Computed values

[RPBE//rev-vdW-DF2] surface reaction AlF2_ads → AlF_ads + F_ads on single-crystal Rh(100) (remark: this method puts whole depositions too far uphill): reaction energy (each species adsorbed separately) = 0.56 eV
[ωB97M-V/C-PCM//B3LYP-D4] the aqueous cleavage of the Hf-O bond of Hf(OH)3-OTi(OH)3 (a cluster model of doped or mixed HfO2) by HF with H3O⁺, 3 further explicit waters, etchant at 1 mol/L, its parts already together, a path on which the metal first binds the new group (remark: this method missed its lab check; the metal has fewer neighbors than in many solids, so may react far more easily than its film; the metal may hold too few waters; ωB97M-V's barriers on metals are below measured ones; forms with a further bridge, which can be much lower, were left out): Gibbs energy barrier at 25 °C (largest rise from the reactants or any minimum reached first) = 81.5 kJ/mol, log10 of the Eyring rate per bond in s⁻¹ (25 °C, 1 mol/L of preassociated etchant) = -1.5
[rev-vdW-DF2] OH adsorbate on Al-terminated RuAl(100) bearing 13.0 O atoms nm⁻², surface cell area 1.07 nm² (remark: the surface itself rearranges; an adsorbed state may be short-lived; the layer has a lower arrangement that the search missed; may include a further rebuilding of the surface): net Bader charge on the adsorbate = -0.85 e, work function change on adsorption = 0.11 eV, highest harmonic wavenumber of the adsorbate = 3691 cm-1
[r2SCAN+rVV10 with HSE06 band edges] orthorhombic germanium selenide, Pt_Ge (remark: a further charge may be stable): highest stable charge = 0.00 e
[harmonic transition-state theory on r2SCAN+rVV10//rev-vdW-DF2] reaction W(C6H6)* → W(cyclo[CCHCHCHCHCH])* + H* on W(110) (remark: the same calculation in rev-vdW-DF2 missed its lab check on barriers; an adsorbate's ring lies on the surface, and has nearly left its metal): log10 of the forward rate constant in s⁻¹ (200 °C) = 4.9, log10 of the forward rate constant in s⁻¹ (300 °C) = 6.4, log10 of the forward rate constant in s⁻¹ (400 °C) = 7.5, log10 of the backward rate constant in s⁻¹ (300 °C, per site at unit coverages) = -0.2
[PBE0-D3(BJ) on r2SCAN+rVV10 geometries] amorphous SnO2, one He atom, at one cell's bottleneck, in a ring of 5 Sn and 5 O atoms, centred 1.83 Å from the nearest atom of the undisturbed glass, closest contact He to O 2.13 Å (remark: not checked against measurements; a learned potential made the glass): barrier to permeation (highest point of the easiest path through the glass, relative to the free gas) = 1.08 eV, barrier to diffusion (highest point of the easiest path through the glass, relative to the lowest site) = 0.95 eV
[r2SCAN] Ga-Zn-O in the amorphous phase (Ga:Zn at. ratio 2:1), O atom (bonded to 3 Zn; 3.56 Å from the defect) at interstitial H (charge +1; as a hydroxyl; nearest metals Ga at 2.4 Å, Zn at 2.4 Å, Ga at 2.6 Å, Ga at 3.1 Å and Ga at 3.3 Å) (remark: not checked against measurements; a learned potential made the glass; without the cell's charged background, about 0.2 eV higher per unit of positive charge; with the core hole its sign may differ): initial-state O 1s binding-energy shift (relative to its element's mean in the defect-free film) = -0.96 eV, initial-state O 1s binding-energy shift (relative to the same atom without the defect) = -0.01 eV
[B3LYP-D4/C-PCM with 12 explicit outer waters] aqueous [Zn(C3H4N2)3(H2O)3]²⁺, octahedral, singlet, ligand bound by 3 ring N, protonated at ring N ×3; ligand, in any protonation state: imidazole: mean bond length from Zn to the ligand's ring N = 2.107 Å, mean bond length from Zn to water = 2.228 Å, number of hydrogen bonds donated to the outer waters = 8, number of hydrogen bonds accepted from the outer waters = 1
[PBEsol ΔSCF on r2SCAN geometries] aluminum nitride, Li_Al–Ti_Al complex, charge -1, atom: Li with 4 N at 1.99 to 2.12 Å, part of the defect (remark: such values missed their lab check, which had only other elements): core-level Li 1s binding-energy shift (relative to Li on Al's site at charge -2) = 0.62 eV
[r2SCAN] monoclinic ZrO2 (P21/c), Cl on O's site next to Hf on Zr's site, charge +1, on the O site with 3 Zr at 2.05 to 2.16 Å (remark: such values missed their lab check): initial-state O 1s binding-energy shift from the perfect crystal (one atom 3.4 Å from the defect's centre, the lower in value of 2 sorts there) = 0.11 eV, initial-state O 1s binding-energy shift from the perfect crystal (one atom 3.4 Å from the defect's centre, the higher in value of 2 sorts there) = 0.21 eV, initial-state O 1s binding-energy shift from the perfect crystal (one atom 3.5 Å from the defect's centre) = 0.17 eV, initial-state O 1s binding-energy shift from the perfect crystal (one atom 3.8 Å from the defect's centre, the lower in value of 2 sorts there) = 0.10 eV, initial-state O 1s binding-energy shift from the perfect crystal (one atom 3.8 Å from the defect's centre, the higher in value of 2 sorts there) = 0.21 eV, initial-state O 1s binding-energy shift from the perfect crystal (one atom 4.9 Å from the defect's centre) = 0.32 eV
[r2SCAN] Ga-Zn-O in the amorphous phase (Ga:Zn at. ratio 1:2), Zn atom (bonded to 4 O; 3.72 Å from the defect) at an O vacancy holding one H (charge +1; as H on metal; the missing O was bonded to 2 Ga and 1 Zn; nearest metals Ga at 2.1 Å, Zn at 2.3 Å, Ga at 2.4 Å, Ga at 3.0 Å and Zn at 3.2 Å) (remark: not checked against measurements; a learned potential made the glass; includes a lasting rearrangement of the glass; without the cell's charged background, about 0.2 eV higher per unit of positive charge; with the core hole its sign may differ): initial-state Zn 1s binding-energy shift (relative to its element's mean in the defect-free film) = -0.01 eV, initial-state Zn 1s binding-energy shift (relative to the same atom without the defect) = 0.08 eV
[r2SCAN molecular dynamics] (2×1)-reconstructed Si(100) surface with one H per dimer atom, of which 1.7 per nm² are then replaced with I, recoil ejection of SiI from the surface, kick along the outward normal to the group SiI as a whole, which has 3 Si-Si bonds to the surface and whose Si lies 2.28 Å below the highest atom, 1.18 nm² cell at 0 K, one trajectory after a recoil of 31.24 eV, the departing fragment being the kicked atoms with any ligands that hung on them, less any that have broken away: kinetic energy of the departing fragment along the normal (at 8.52 fs) = 30.27 eV, kinetic energy of the departing fragment along the normal (at 17.23 fs) = 28.13 eV, kinetic energy of the departing fragment along the normal (at 26.05 fs) = 26.00 eV, kinetic energy of the departing fragment along the normal (at 34.98 fs) = 24.59 eV, kinetic energy of the departing fragment along the normal (at 44.05 fs) = 23.55 eV, kinetic energy of the departing fragment along the normal (at 53.26 fs) = 22.67 eV